DFT results

Calculations on BaMgO2 (space group P4/nmm) with DFT-r2SCAN yield a hole effective mass in the ab plane of 1.0 m0.
Calculations on ZnHgTe2 (space group R3m) with r²SCAN+rVV10 yield a hole effective mass in the ab plane of 0.31 m0 and a hole effective mass along [001] of 1.2 m0.